## amorphous SiO₂ with a surface OH density of 4.1 nm⁻², C atom (in a molecule with no bond to the surface; bonded to 3 C and Ru; one of 3 alike) of intact adsorbed (2,4-dimethylpentadienyl)(ethylcyclopentadienyl)ruthenium, coverage 0.69 × 10¹⁴ cm⁻²
HSE06 ΔSCF on r²SCAN+rVV10 geometries results
remark: not checked against measurements; one small patch, and a learned potential made the glass; the surface is metastable, as it has a lower form
core-level C 1s binding-energy shift (relative to C bonded to 3 C and Ru in gaseous Ru(EtCp)(dmpd), 1.43, 1.43, 1.50 and 2.15 Å from its heavy neighbours): 0.20 eV